Calculated properties

* GaN, pair made of Si at the Ga position and Sn at the Ga position: HSE06 magnetic moment (q = +2) 0 Bohr magnetons
* Si, pair made of Ga on a lattice site and interstitial C: HSE06 (remark: the host may rearrange around Ga_Si–C_i(+1)) magnetic moment (q = +1) 0 Bohr magnetons
* 3C-SiC [F-43m], C on Si's site next to interstitial H: HSE06 magnetic moment (q = +1) 0 Bohr magnetons, magnetic moment (q = 0) 1 Bohr magnetons
* HfZrO4 [Pc], Si on Hf's site next to a vacancy of Zr, an ordered alloy: HSE06 (remark: Si_Hf–v_Zr(-4) may not be converged; Si_Hf–v_Zr can rearrange into a lower defect) magnetic moment (q = -4) 0 Bohr magnetons
* ZnO, pair made of Li at the Zn position and N at the O position: HSE06 (remark: the host may rearrange around Li_Zn–N_O(+2)) magnetic moment (q = +2) 2 Bohr magnetons
* monoclinic HfO$_2$, pair made of W at the Hf position and an O-site vacancy: HSE06 magnetic moment (q = +4) 0 Bohr magnetons, magnetic moment (q = +3) 1 Bohr magnetons, magnetic moment (q = +1) 1 Bohr magnetons, magnetic moment (q = 0) 2 Bohr magnetons, magnetic moment (q = -1) 3 Bohr magnetons
* hafnon (HfSiO$_4$), pair made of F at the O position and an O-site vacancy: HSE06 magnetic moment (q = +3) 0 Bohr magnetons, magnetic moment (q = +1) 0 Bohr magnetons, magnetic moment (q = -1) 0 Bohr magnetons, magnetic moment (q = -2) 1 Bohr magnetons, magnetic moment (q = -3) 0 Bohr magnetons
* CuAu-type InGaAs$_2$, pair made of Zn at the Ga position and Zn at the Ga position, an ordered alloy: HSE06 magnetic moment (q = -2) 0 Bohr magnetons
* β-Ga$_2$O$_3$, pair made of Li at the Ga position and Li at the Ga position: HSE06 magnetic moment (q = 0) 0 Bohr magnetons, magnetic moment (q = -1) 1 Bohr magnetons, magnetic moment (q = -3) 1 Bohr magnetons
* α-quartz SiO$_2$ [P3$_2$21], pair made of Mg at the Si position and interstitial F: HSE06 (remark: Mg_Si–F_i(+1) can rearrange into a lower defect; the host may rearrange around Mg_Si–F_i(+1); Mg_Si–F_i can rearrange into a lower defect) magnetic moment (q = +1) 0 Bohr magnetons
* tetragonal ZrSiO$_4$ [I4$_1$/amd], pair made of Al at the Si position and La at the Zr position: HSE06 (remark: the host may rearrange around Al_Si–La_Zr(+1)) magnetic moment (q = +1) 1 Bohr magnetons
* monoclinic ZrO$_2$, pair made of Ca at the Zr position and Si at the Zr position: HSE06 magnetic moment (q = -2) 0 Bohr magnetons
* h-BN, pair made of a N-on-B antisite and a N-on-B antisite: HSE06 (remark: the host may rearrange around N_B–N_B(-1)) magnetic moment (q = -1) 1 Bohr magnetons
* cubic Y$_2$O$_3$ [Ia$\bar{3}$], pair made of Si at the Y position and an Y-site vacancy: HSE06 (remark: Si_Y–v_Y(+2) can rearrange into a lower defect; the host may rearrange around Si_Y–v_Y(+2); a lower state of Si_Y–v_Y(+2) may be missing) magnetic moment (q = +2) 2 Bohr magnetons
* InP, pair made of Se at the P position and interstitial H: HSE06 magnetic moment (q = +2) 0 Bohr magnetons, magnetic moment (q = 0) 0 Bohr magnetons
* AlN, pair made of Si at the Al position and Zn at the Al position: HSE06 magnetic moment (q = +1) 1 Bohr magnetons, magnetic moment (q = 0) 0 Bohr magnetons
* GaAs, Se at the As position: HSE06 magnetic moment (q = +1) 0 Bohr magnetons
* 2H-MoS2 [P63/mmc], C on S's site next to Se on S's site: HSE06 (remark: C_S–Se_S(-1) has its parts in two layers) magnetic moment (q = -1) 1 Bohr magnetons
* beta-Si$_3$N$_4$, pair made of C at the N position and P at the Si position: HSE06 magnetic moment (q = +2) 0 Bohr magnetons, magnetic moment (q = +1) 1 Bohr magnetons, magnetic moment (q = 0) 0 Bohr magnetons, magnetic moment (q = -2) 0 Bohr magnetons
* zinc-blende CdTe [F-43m], Ag on Cd's site next to a vacancy of Cd: HSE06 (remark: Ag_Cd–v_Cd(-3) is lower with its parts further apart; Ag_Cd–v_Cd can rearrange into a lower defect) magnetic moment (q = -3) 0 Bohr magnetons
* rutile TiO$_2$ [P4$_2$/mnm], pair made of Al at the Ti position and interstitial H: HSE06 (remark: sensitive to the host's soft mode) magnetic moment (q = +1) 1 Bohr magnetons, magnetic moment (q = 0) 0 Bohr magnetons, magnetic moment (q = -1) 1 Bohr magnetons
* monoclinic InGaZnO$_4$ [P2/m], pair made of Sn at the In position and W at the In position, an ordered alloy: HSE06 (remark: Sn_In–W_In(+4) may not be converged) magnetic moment (q = +4) 0 Bohr magnetons
* hexagonal La$_2$O$_3$ [P$\bar{3}$m1], pair made of Y at the La position and an O-site vacancy: HSE06 magnetic moment (q = +2) 0 Bohr magnetons, magnetic moment (q = +1) 1 Bohr magnetons, magnetic moment (q = 0) 0 Bohr magnetons, magnetic moment (q = -2) 0 Bohr magnetons
* ZnTe, pair made of Cl at the Te position and N at the Te position: HSE06 (remark: the host may rearrange around Cl_Te–N_Te(-2)) magnetic moment (q = -2) 0 Bohr magnetons